MgCu₂SnSe₄ [P-42m] | AM05 (remark: doubtful: it includes the strain energy of another functional's geometry) | formation energy: -0.5 eV/atom
In2Al4P5As [P3m1] | r²SCAN+rVV10 | formation energy: -0.6 eV/atom
YAgTe2 [P-421m] | GGA-PBEsol | formation energy: -0.9 eV/atom
Cd₅ZnS₄Te₂ [Pmm2] | vdW-DF | formation energy: -0.7 eV/atom
tetragonal CaWO₄ | MS2 | formation energy: -2.7 eV/atom; vs experiment: formation enthalpy = -1645.2 kJ/mol (single crystal, 298 K)
La2AgCu [P4/mmm] | GGA-PBEsol | formation energy: -0.2 eV/atom
La₄Po₃Te [Pm-3m] | PET-MAD-S 1.6 (machine-learned potential) | formation energy: -1.6 eV/atom
NbVMo₂ [Fm-3m] | r²SCAN+SOC (remark: doubtful: it includes the strain energy of another functional's geometry) | formation energy: -0.1 eV/atom